We ran r²SCAN on r²SCAN+rVV10 geometries on a freestanding (100)-oriented tetragonal ZrO2 (P42/nmc) thin film with a thickness of 8 cation layers (atomic oxygen chemisorbed as peroxide, 1 per side in each 37 Å² surface cell, axes of the 3.6 × 3.6 × 5.2 Å cell) (remark: not checked against measurements; it may have no barrier to the lower form; only metastable) and found that its surface energy (mean of both faces, relative to the crystal and free O2 at 0 K) is 1.65 J/m^2, its energy above the monoclinic bulk (space group P21/c), with O2 referenced to the free molecule at 0 K is 559.9 meV per cation and its magnitude of the vacuum potential step across the slab is 0.00 eV.
When a free-standing (110) film of 6 cation layers cut from monoclinic (P21/c) HfO2 (bare) is calculated with r²SCAN on r²SCAN+rVV10 geometries (remark: not checked against measurements), the surface energy (mean of both faces) is 1.65 J/m^2, the E_rel (reference: bulk monoclinic P21/c) is 650.7 meV per cation and the magnitude of the vacuum potential step across the slab is 0.00 eV.
We ran PBEsol on r²SCAN+rVV10 geometries on a freestanding (111)-oriented Hf0.5Zr0.5O2 thin film 8 cation layers thick, cut from the ferroelectric orthorhombic Pca2_1 phase (polarization along the c axis, alternating Hf/Zr layers, OH⁻ added to the positive side and H⁺ to the negative side, 1 of each per 45 Å² surface cell) (remark: not checked against measurements) and found that its surface energy (mean of both faces, relative to the crystal and free H2O at 0 K) is 0.97 J/m^2, its energy above the monoclinic bulk (space group P21/c), with H2O referenced to the free molecule at 0 K is 226.3 meV per cation, its ΔE_bulk of the parent phase relative to the m-phase (P21/c) is 55.2 meV per cation and its reaction energy relative to the bare film per pair of charges added to the surfaces, with uptake of H2O (negative if favorable) is -2.678 eV.